formula	case	theory	remark	formation energy (charge 0) [eV]	formation energy (charge -1) [eV]	formation energy (charge -2) [eV]
molecular O2 interstitial defect in amorphous GaZnO (Ga/Zn = 2/1)	at the edge of a void, where it stays an S = 1 O2 molecule at net charge 0, neither O attached to a metal, electron chemical potential at the CBM, O2 gas reservoir	HSE06 (relaxed in HSE06)	a learned potential made the glass; not checked against measurements, and a related check on crystals missed; without dispersion; one site in one model	0.40	-0.15	-0.87